DFT results

With PBEsol, we obtain for Li$_{2}$SiO$_{3}$(110) surface in Cmc2$_{1}$ (9.3 Å film) an E$_{vac}$ − E$_{VBM}$ of 5.79 eV.
Calculations on Sc$_{4}$RhPd$_{2}$Au in R$\bar{3}$m with PET-OMAD-S (machine-learned potential) (remark: without LO-TO splitting) yield a highest phonon wavenumber at q = 0 (without LO–TO splitting) of 250 cm⁻¹.